Simulation summary

compound	case	functional	remark	electronic reaction energy [eV]	reaction free energy with each gas at 1 bar (200 °C) [eV]	reaction free energy with each gas at 1 bar (300 °C) [eV]	reaction free energy with each gas at 1 bar (400 °C) [eV]
reaction Ru(C6H6)(chd)(g) + 2 H2(g) → Ru(s) + C6H6(g) + 3 C2H4(g)	chd: 1,3-cyclohexadiene	r2SCAN+rVV10//rev-vdW-DF2	this method missed its lab check, putting depositions too far uphill	-0.30	-1.31	-1.56	-1.79
reaction of MoO2I2 gas with 3 CH3CH(CH3)OH gas to form solid molybdenum, 3 CH3C(CH3)O(g), 2 H2O(g) and 2 HI(g)	-	RPBE//rev-vdW-DF2	this method missed its lab check, putting depositions too far uphill	2.59	-0.07	-0.54	-1.01